First-principles data

Formula & System & Theory & Remark & Result \\
\hline
a shorted capacitor of polar (Pca21) Hf0.5Zr0.5O2 (111) between Ru(0001) electrodes & 6 cation planes thick, ordered alloy, hcp Ru strained to fit the film, abrupt single-domain model, polarization counted from cubic fluorite, with Mo in place of the metal of the electrode's first plane at its top interface & PBEsol on r2SCAN+rVV10 geometries & not checked against measurements; such voltages were far off in lab checks, mostly with the wrong sign & internal bias voltage at zero displacement field (top minus bottom electron barrier height) -0.55 V \\
atomic H adsorbed on Ru(10-15) precovered with 0.6 cymene per nm² & 1.69 nm² cell, cymene: p-cymene & rev-vdW-DF2 & this method missed its lab check on clean surfaces; the search may have missed a lower arrangement of the layer & E_f [reference species: H2(g)] -0.72 eV \\
monolayer PbSnSeTe adopting the SnS structure, with Sn and Te located above Pb and Se & relaxed from a polar initial structure & r2SCAN+rVV10 & not checked against measurements & d_Pb–Te for Pb with CN = 5 2.97 Å; shortest Pb–Se interatomic distance for Pb with 5 neighbours 3.03 Å; maximum Pb–Se bond length for Pb with coordination number 5 3.28 Å; d_Sn–Se for Sn with CN = 5 2.70 Å; shortest Sn–Te interatomic distance for Sn with 5 neighbours 3.10 Å; maximum Sn–Te bond length for Sn with coordination number 5 3.23 Å \\
wurtzite gallium(III) nitride & aluminum–fluorine complex (Al_Ga–F_i), charge 0, spin 1/2, about Cs symmetry, nucleus: Al with 1 F at 1.72 Å and 3 N at 1.87 to 1.88 Å, part of the defect, 3.11 Å from the atom with the most spin & r2SCAN on HSE06 geometries & this charge is never the stable one; the isotropic part lacks core polarization & ²⁷Al Fermi contact coupling A_iso -2.38 MHz; ²⁷Al anisotropic hyperfine constant b (A∥ = a + 2b) 0.62 MHz \\